According to DFT (LDA), a (111) superlattice of perovskite CaTiO3 and CaZrO3 (2 and 2 cation planes in turn, stress-free, space group Pc, pseudocubic axes a ≤ b ≤ c, single domain at 0 K and fixed strain) (remark: the same calculation in r2SCAN+rVV10 missed its lab check; r2SCAN+rVV10 overestimates undoped CaTiO3's permittivity) has a smallest principal static dielectric constant εs,min of 57.2, a middle eigenvalue of ε_static of 64.4 and a maximum static dielectric eigenvalue ε_max of 75.4.
At the HISS level, a substitutional chlorine impurity (Cl_O) in an amorphous oxide of Ga and Zn in the atomic ratio 5:1 (site: O, original bonds: O–Ga 1.81 Å, O–Ga 1.92 Å, O–Zn 2.02 Å) (remark: a learned potential made the glass; not checked against measurements; one site in one model) shows an energy of the oxygen vacancy filling reaction with half a molecule of Cl2 (defect charge 0 unfilled and +1 filled, Fermi level at the conduction band minimum, negative if favoured) of -0.42 eV and an energy of the oxygen vacancy filling reaction with half a molecule of Cl2 (defect charge +2 unfilled and +1 filled, Fermi level at the conduction band minimum, negative if favoured) of -2.64 eV.
At the r2SCAN+rVV10//rev-vdW-DF2 level, solid Fe(C10H12O)(CO)3 (C10H12O has SMILES CC(=O)C=CC1=CCCC=C1) (crystal of discrete molecules packed in P21/c, 4 f.u. in the primitive cell) (remark: the same calculation in rev-vdW-DF2 missed its lab check on differences between like compounds) shows a static sublimation energy without vibrational contributions of 126.9 kJ/mol and a solid-to-gas enthalpy change at 298 K of 121.4 kJ/mol.
At the DFT-r2SCAN level, Cd diffusion via vacancies in NbN in #187 (at a Nb lattice site with a paired Nb vacancy, rich limits bounded by the pure elements or by spontaneously forming vacancies, no competing compounds included) (remark: this method missed its lab check; diffusion in real samples may be far faster) shows a Nb-rich activation energy for diffusion via equilibrium vacancies of 6.18 eV and a N-rich activation energy for diffusion via equilibrium vacancies of 3.52 eV.
According to LAK on r2SCAN geometries, an O atom (of a hydroxyl; neighbours Zn at 2.00 Å (which has 5 O), In at 2.15 Å (5 O); H at 0.987 Å; 0.99 Å from the defect) at an O vacancy holding two H (charge +2; as one H on metal and a hydroxyl; the missing O was bonded to 2 In and 1 Zn; nearest metals Zn at 1.9 Å, In at 2.0 Å, In at 2.0 Å, In at 3.2 Å and Zn at 3.9 Å) in a-In-Zn-O (cation ratio In:Zn = 1:2) (remark: such values missed their lab check; a learned potential made the glass) has a nuclear quadrupole coupling constant C_Q of ¹⁷O of -4.93 MHz and an EFG asymmetry parameter η of 0.64.
At the DD-PBE0 on HSE06 geometries level, the complex formed by a Ca substitutional on Al and a Ga substitutional on Al (Ca_{Al}–Ga_{Al}) in w-AlN (charge +1, spin 1, about C1 symmetry, nucleus: Al with 4 N at 1.85 to 1.91 Å, 3.93 Å from the atom with the most spin) shows a ²⁷Al nuclear quadrupole coupling constant (NQCC) of 6.47 MHz and a net spin within the atom's Voronoi cell of -0.005 electrons.
According to HSE06+rVV10 on r2SCAN+rVV10 geometries, one Nb atom on free-standing monolayer 1T-HfSe2 with two Se vacancies, one in each face and as close as they can be (remark: not checked against measurements; the empty opening is metastable) has an energy barrier for passing through the monolayer from the landing site of 1.44 eV.
According to one-shot HSE06 on r2SCAN+rVV10 orbitals and geometries, an unsupported (101) nanosheet comprising 6 cationic layers of t-ZrO2 (P42/nmc) (indexed on a 3.6 × 3.6 × 5.2 Å cell, with 2 H2O taken up on each face, doped with 1 Si for Zr per 45 Å² cell, dopants in the middle layers) (remark: not checked against measurements) has an energy to dissolve Si, consuming low cristobalite and producing monoclinic ZrO2 of 1.274 eV per Si.
According to BEEF-vdW on rev-vdW-DF2 geometries, an ordered monolayer of the amine C10H6F17N (R-NH2 → RNH2*, R = 1H,1H,2H,2H-perfluorodecyl) on bare Cu(110) surface (2-molecule cell, 3.19 molecules/nm²) (remark: not checked against measurements) has a substrate workfunction (WF) before SAM deposition of 4.66 eV.
At the r2SCAN+rVV10 level, a surface Si atom (bonded to 3 Si and 4 Ti, and to O of the adsorbate; level with the adsorbate-free surface's top heavy atom) beside intact adsorbed SO2 on bare C54-TiSi2(001) (coverage 0.64 per nm²) (remark: the thin slab distorts; the surface is metastable, as it has a lower form; at best metastable, as a reacted form is lower) shows a d_min(Si–Si) of 2.49 Å, a maximum Si–Si bond length of 2.60 Å, a length of the shortest silicon–titanium bond of 2.59 Å, a longest Si–Ti bond length of 2.98 Å and a length of the Si-O bond to the adsorbed species of 1.88 Å.
At the DFT-HSE06 level, the complex formed by a Nb substitutional on Hf and H at an interstitial site (Nb_{Hf}–H_{i}) in monoclinic HfO2 in #14 (charge -1, spin 1/2, about C1 symmetry, nucleus: Hf with 7 O at 2.01 to 2.27 Å, 3.9 Å from the atom with the most spin) shows a net spin within the atom's Voronoi cell of 0.005 electrons and a Nd↑ − Nd↓ in the atom's PAW sphere of 0.005 electrons.
According to DFT-r2SCAN, an extra Mg atom in amorphous La2Si2O7 (charge +2, mean over cells) (remark: a learned potential made the glass) has a Bader atomic charge of Mg at the migration starting point of 1.76 e, a M_tot (initial state of migration) of 0.0 μ_B, a nearest-neighbor distance of Mg in the initial state of migration of 1.97 Å and a host strain energy at the start of the migration path of 2.54 eV.
At the HISS level, a regular Si-O bond near the interface of amorphous SiO2 on β-Ga2O3(-201) (1.7 Å into the amorphous SiO2 from interface 1, total charge 0, reaction: Si-O + H2O → Si-OH + H-O) (remark: one path at one site in one model; the bonds that change differ from those named; not checked against measurements) shows an Ea (forward) of 0.02 eV, a barrier height for the reverse reaction of 1.13 eV and a ΔE_rxn of -1.11 eV.
According to rev-vdW-DF2, C6H6-precovered Mo(110) (1.7 C6H6 per nm²) with adsorbed CH3CH2I (lateral cell area: 1.75 nm²) has a net Bader charge of the adsorbate of -0.23 e, a ΔΦ (after minus before adsorption) of -0.19 eV and a highest harmonic vibrational frequency of the adsorbate of 3065 cm⁻¹.
At the r2SCAN + T-matrix and Boltzmann transport level, H on O's site in monoclinic ZrO2 in P21/c (threefold O site, charge -1, no free-carrier scattering, 1e20 defects/cm³, averaged over directions) (remark: this method missed its lab check on dopants that give free carriers; the change in the bonds probably reaches beyond the atoms calculated; the host's anharmonic force constants fit less well than usual; sensitive to a small gap between the defect's levels) shows a lattice thermal conductivity at 300 K with defect scattering from the mass difference only of 10.7 W m-1 K-1.
At the DFT-r2SCAN level, the complex formed by a Ca substitutional on Y and an O vacancy (Ca_{Y}–V_{O}) in cubic Y2O3 in #206 (q = -1, Y site (6 × O, 2.28 Å)) (remark: such values missed their lab check) shows an initial-state O 1s core-level shift ΔEB with respect to the perfect crystal for the atom at 3.8 Å from the defect centre of -0.18 eV.
According to harmonic transition-state theory on RPBE//rev-vdW-DF2, H2_ad → 2 H_ad on Rh(111) with a preadsorbed F layer of 11.9 atoms nm⁻² (lateral cell area: 1.01 nm²) (remark: the saddle has no imaginary mode on a rigid slab; the saddle is mainly another motion than the bond's breaking) has a lg(k_fwd/s⁻¹) at 200 °C of 4.2, a lg(k_fwd/s⁻¹) at 300 °C of 5.6, a lg(k_fwd/s⁻¹) at 400 °C of 6.7, a log10 of the reverse rate constant in s⁻¹ at 300 °C, per site at unit coverages of 13.1 and a log10 of the reactive sticking coefficient at 300 °C, neglecting site blocking by the layer of -10.1.
According to ωB97M-V//ωB97X-D3(BJ), gaseous Ir(CH3N(CH3)NH)Cl2 (remark: strong spin-orbit coupling is left out) has a ΔEST (triplet minus singlet) of 17.9 kJ/mol.
At the PBE0-D3(BJ)//ωB97X-D3(BJ) level, the reaction of Al(CH3O)2(CH3) with CH3OH to form Al(CH3O)3 and CH4 in the gas phase shows an enthalpy of reaction at 298 K of -120.3 kJ/mol.
According to DFT-PBEsol, the band of the O-H stretch of hydrogen-bonded OH bonded to In and Zr (one mode per cell) at the reacting site after the step O-ZrCl3* + H2O → O-ZrCl2(OH)* + HCl (earlier: ZrCl4 binds at O-H and loses Cl as HCl) on a-InGaZnO4 (6.9 OH/nm²) (A_cell = 1.2 nm²) (remark: not checked against measurements; one small patch, and a learned potential made the glass; other bonds also changed, which the equation doesn't show; the product may have lower forms; rough, from few k-points) has a per-cell infrared absorption intensity summed over x and y in the surface plane of 1200 km/mol.
According to HSE06 ΔSCF on r2SCAN geometries, an O atom (neighbours Ga at 1.82 Å (which has 4 O), Ga at 1.87 Å (5 O), Zn at 1.94 Å (4 O)) in amorphous mixed oxide of indium, gallium and zinc in the atomic proportions 1:4:1 (defect-free, melt-quenched sample 6) (remark: not checked against measurements; a learned potential made the glass) has an O 1s BE shift vs. mean O BE of the defect-free film of -0.27 eV.
At the optB88-vdW//rev-vdW-DF2 level, the reaction Ru(dmbd)(CO)3* → Ru(CH3C(CH2)C(CH2)CH2)(CO)3* + H* on Ru(10-15) precovered with 1.2 dmbd per nm² (1.69 nm² cell, dmbd: 2,3-dimethylbutadiene) (remark: the same calculation in rev-vdW-DF2 missed its lab check on clean surfaces' barriers) shows a transition-state energy referenced to the vapor-phase reactant of -3.12 eV.
According to RPBE + transition-state theory with a kT/h prefactor, regular network Si-O bond near the interface of a-SiO2 with an a-Hf0.5Zr0.5O2 overlayer (1.5 Å into the amorphous SiO2 from interface 1, total charge 0, reaction: Si-O + H2 → Si-H + H-O) (remark: one path at one site in one model; not checked against measurements) has a base-10 logarithm of the zero-point-corrected forward rate in s⁻¹ at 125 °C of 6.5, a base-10 logarithm of the zero-point-corrected forward rate in s⁻¹ at 400 °C of 9.4, a log10 of the backward rate constant in s⁻¹, including ZPE correction, at 125 °C of 7.7 and a log10 of the backward rate constant in s⁻¹, including ZPE correction, at 400 °C of 10.1.
At the rev-vdW-DF2 on r2SCAN+rVV10 geometries level, the reaction S-S + HBr → S-Br + H-S of one molecule with one S-S bond in non-crystalline GeS2 (d(S–S) = 2.06 Å for a single typical bond, attacked S: 1 S, 1 Ge, leaving S: 1 S, 1 Ge, 94° to the bond) (remark: barely checked against measurements; a learned potential made the glass; probably about 0.2 eV too low, to judge by coupled cluster on molecules) shows a barrier height ΔE‡ relative to the infinitely separated molecule and glass of 0.99 eV and an activation energy relative to the molecule's lowest-energy state next to the bond of 1.40 eV.